First-principles data

compound, symmetry, functional, wavelength (dip in reflectance) [nm], reflectance (dip in reflectance) [%]
W2Rh, I4/mmm, r²SCAN, 560, 59